Within HSE, interstitial H atom in the vicinity of the a-Al2O3/a-SiO2 interface (within amorphous SiO2, 4.3 Å off interface 2, attached to 1 O in charge state q = +1, to 1 Si in charge state q = -1, electron chemical potential at the VBM of a-Al2O3, H2 molecules as reference) (remark: one site in one model; its rebonding leaves an atom further out short of a bond; the H stays a proton, with its electrons on the stack's own atoms; not checked against measurements) is found to have an E^f (q = 0) of 2.01 eV. Within optB88-vdW//rev-vdW-DF2, Hf(CH3)2(NH3)Cp2 adsorbed on Hf/N-terminated HfN(100) (remark: the same calculation in rev-vdW-DF2 missed its lab check; an adsorbate's ring lies on the surface, and has nearly left its metal) is found to have a formation energy relative to Hf(s), CH4(g), NH3(g) and H2(g) of 7.74 eV. Within rev-vdW-DF2, NH2 adsorbed on (211)-oriented rhodium after prior adsorption of 1.7 C₅H₅ groups per nm² (simulation cell of 1.78 nm² in the surface plane) (remark: this method missed its lab check on clean surfaces; the search may have missed a lower arrangement of the layer) is found to have an E_f (vs. NH3(g), H2(g)) of -0.91 eV. O_i near the SiO2/4H-SiC(1-100) interface (located 0.1 Å inside the amorphous SiO2 layer from interface 2, coordinated by 3 Si at charge +2 and by 2 Si at charge -2, Fermi level set to the 4H-SiC VBM, chemical potential from the O2 molecule) was studied in r²SCAN (remark: one site in one model; includes a wider rearrangement of the stack; the defect moves or rebonds away from this site; its depth differs with its charge; not checked against measurements), where its E^f (q = +2) equals -2.62 eV. Within r²SCAN+rVV10//rev-vdW-DF2, SiH3SiH2SiH2 adsorbed on Si-terminated tetragonal MoSi2(112) precovered with 4.0 N(CH3)2 per nm² (1.24 nm² cell) (remark: the same calculation in rev-vdW-DF2 missed its lab check on clean surfaces) is found to have an E_f (vs. SiH4(g), H2(g)) of -0.41 eV and an adsorption energy relative to that on the clean surface (positive = destabilized) of 0.64 eV. Within HISS, a Si vacancy near the HfO2/Si(001) interface (3.0 Å into the Si from interface 2, the lower (001) face of Si against HfO2, at a site bonded to 4 Si, Fermi level at the VBM of Si, against Si) (remark: one site in one model; not checked against measurements) is found to have an E^f (q = -1) of 5.06 eV and an E^f (q = -2) of 6.74 eV. interstitial H near the Si(001)/SiO2 interface (0.6 Å into a-SiO2 from interface 1, 2 Si neighbours at q = +1, 1 Si neighbours at q = -1, E_F = E_VBM(Si), vs. H2 molecules) was studied in HISS (remark: one site in one model; its depth differs with its charge; not checked against measurements), where its E^f (q = +1) equals 0.21 eV. Within r²SCAN+rVV10//rev-vdW-DF2, NH2 adsorbed on F-precovered Ir(211) with 14.6 F atoms per nm² (simulation cell of 1.09 nm² in the surface plane) (remark: the same calculation in rev-vdW-DF2 missed its lab check on clean surfaces; the layer rearranges into a higher form than its reference, and a lower one may exist; the layer has a lower arrangement that the search missed) is found to have an E_f (vs. NH3(g), H2(g)) of -0.87 eV and an adsorption energy relative to that on the clean surface (positive = destabilized) of 0.56 eV. Within HISS, Zn_Al near the a-Al2O3/a-In3GaZn2O8 interface (1.2 Å into the amorphous Al2O3 from interface 2, at a site bonded to 4 O, Fermi level at the VBM of amorphous In3GaZn2O8, against hcp Zn and fcc Al) (remark: one site in one model; a hybrid's energy for a metal is a doubtful reference; not checked against measurements) is found to have an E^f (q = +1) of 4.69 eV, an E^f (q = 0) of 6.16 eV and an E^f (q = -1) of 7.27 eV. Within HSE, O vacancy in the vicinity of the a-SiO2/a-La2O3 interface (2.9 Å deep in amorphous La2O3 measured from interface 2, site bonded to 4 La atoms, Fermi level at its own VBM, O2 molecules as reservoir) (remark: one site in one model; includes a wider rearrangement of the stack; not converged with the cell's size; a lower structure may be missing; not checked against measurements) is found to have an E^f (q = +2) of -1.97 eV. Within r²SCAN, interstitial hydrogen near the interfaces of Si3N4 with the two polar faces of Al0.25Ga0.75N (5.7 Å into the amorphous Si3N4 from interface 2, the N face, (000-1), of Al0.25Ga0.75N against Si3N4, bonded to 1 N at charge +1, bonded to 1 Si at charge -1, Fermi level at the VBM of Al0.25Ga0.75N, against H2 molecules) (remark: one site in one model; the defect moves or rebonds away from this site; its depth differs with its charge; not checked against measurements) is found to have an E^f (q = -1) of 2.43 eV. Within rev-vdW-DF2, Al(Me-amd) adsorbed on Al/Ru-terminated RuAl(110) (Me-amd: N,N'-dimethylacetamidinate) (remark: this method missed its lab check) is found to have a formation energy relative to Al(s), CH4(g), NH3(g) and H2(g) of 1.69 eV. adsorbed SiH2Cl on CoSi(100) (mixed Co/Si termination, PF3 precoverage 4.3 nm⁻²) (simulation cell of 1.17 nm² in the surface plane) was studied in optB88-vdW//rev-vdW-DF2 (remark: the same calculation in rev-vdW-DF2 missed its lab check on clean surfaces), where its formation energy referenced to gas-phase SiH4, HCl and H2 equals -1.73 eV and its adsorption energy relative to that on the clean surface (positive = destabilized) equals 0.39 eV. Within r²SCAN, single hydrogen atom at an oxygen vacancy site in amorphous Al-Sn-Zn oxide, cation ratio Al:Sn:Zn = 1:2:4 (site average, E_F at the conduction-band edge, referenced to ½O2 and ½H2) (remark: a learned potential made the glass; not checked against measurements) is found to have a defect formation energy E^f[X^q] for q = +1 of 2.90 eV. Within HSE06 (relaxed in HSE06), interstitial O in amorphous In-Ga-Zn oxide (In:Ga:Zn = 2:3:1) (at a site where it rests at charge 0 as a peroxide ion, with O bonded to Ga at 1.90 Å, In at 2.16 Å, and O bonded to Ga at 1.94 Å, Zn at 2.18 Å, Fermi level at the conduction band minimum, against ½O2) (remark: a learned potential made the glass; not checked against measurements, and a related check on crystals missed; one site in one model) is found to have a defect formation energy E^f[X^q] for q = 0 of 0.93 eV. Within RPBE//rev-vdW-DF2, NiCp adsorbed on Al-terminated NiAl(100) (remark: the same calculation in rev-vdW-DF2 missed its lab check) is found to have a formation energy (reference species: Ni(s), CH4(g), H2(g)) of 4.71 eV.